Computed values

PBEsol gives Y3Ru2Zn (110) [No. 123] (4.8 Å film) a surface formation energy of 1.33 J m-2.
PET-MAD-S 1.6 (machine-learned potential) gives RaFAt (100) [No. 129] (9.6 Å film) a surface formation energy of 0.38 J m-2.
PET-MAD-S 1.6 (machine-learned potential) predicts that B3NPAs (010) [No. 8] (5.9 Å film) has a surface formation energy of 0.23 J m-2.
r2SCAN+rVV10 predicts that NiAs-type palladium monotelluride (11-20) (12.5 Å film) (remark: doubtful: it includes the strain energy of another functional's geometry) has a surface formation energy of 0.70 J m-2.
PBEsol predicts that RbLiHgF6 (11-20) [No. 149] (8.1 Å film) (remark: doubtful: the reference from which the result counts may be unsound) has a surface formation energy of 0.16 J m-2.
HSE06 predicts that Pd2Cu3Ga8 (010) [No. 65] (12.3 Å film) (remark: doubtful: it includes the strain energy of another functional's geometry) has a surface formation energy of 1.10 J m-2.
HISS predicts that the (110) surface of Cu5Al4 [I4/mmm] (5.6 Å film) (remark: doubtful: it includes the strain energy of another functional's geometry) has a surface formation energy of 1.47 J m-2.
PBEsol gives Ti3CoZn2 (110) [No. 123] (8.5 Å film) a surface formation energy of 2.00 J m-2.
HSE06 predicts that TiRu2Ge (110) [No. 225] (6.4 Å film) (remark: doubtful: it includes the strain energy of another functional's geometry) has a surface formation energy of 2.71 J m-2.
PET-OMat-S (machine-learned potential) predicts that TiTaNi2Si2 (010) [No. 38] (7.9 Å film) has a surface formation energy of 2.01 J m-2.
EAM (force field) gives the (100) surface of Au2Cu13 [P-1] (10.7 Å film) a surface formation energy of 1.58 J m-2.
r2SCAN+SOC gives InAl2P2Sb (11-20) [No. 156] (6.1 Å film) a surface formation energy of 0.60 J m-2.
LDA predicts that gallium arsenide (100) [No. 136] (10.4 Å film) (remark: doubtful: it includes the strain energy of another functional's geometry) has a surface formation energy of 0.53 J m-2. As measured, GaAs (zinc-blende, F-43m) has a surface energy of 0.86 J/m² ((110) face).
vdW-DF3-opt2 gives Zr2Pd4ZnAl (10-10) [No. 164] (3.7 Å film) (remark: doubtful: it includes the strain energy of another functional's geometry) a surface formation energy of 2.20 J m-2.
HSE06 gives Ag2HgSnS3Te (010) [No. 8] (12.3 Å film) a surface formation energy of 0.23 J m-2.
TM predicts that the (100) surface of KLiCu2Cl4 [I222] (12.7 Å film) (remark: doubtful: it includes the strain energy of another functional's geometry) has a surface formation energy of 0.42 J m-2.